When F6GeSr (Fm-3m, no. 225) is calculated with DFT (PBEsol), the static permittivity is 5.
When ordered LuAl0.5Ga0.5N2 (C2/m, no. 12) is calculated with DD-RSH-CAM, the calculated smallest direct gap is 3.256 eV.
When AgCl6Cs2Ir (P-3m1, no. 164) is calculated with DFT-LDA, the calculated smallest direct gap is 1.848 eV.
When MoCo5RhGa (Pmmm) is calculated with SevenNet-l3i5 (machine-learned potential), the energy of formation is -0.1 eV per atom.
We ran MACE-MPA-0 (machine-learned potential) on TlZr2 (I4/mmm, no. 139) and found that its elastic constant C11 is 90.68 GPa, its elastic constant C12 is 112.1 GPa, its elastic constant C13 is 91.63 GPa, its elastic constant C33 is 158.3 GPa and its elastic constant C44 is 74.10 GPa.
When Ga2Mg2Se5 (P-3m1, no. 164) is calculated with rev-vdW-DF2, the bulk modulus is 39 GPa.
When La2Pt2Al (Immm) is calculated with AM05 (remark: doubtful: it includes the strain energy of another functional's geometry), the energy of formation is -1.0 eV per atom.
We ran DD-r2SCANH on thortveitite (O7Sc2Si2) (C2/m, no. 12) and found that its calculated smallest direct gap is 8.264 eV.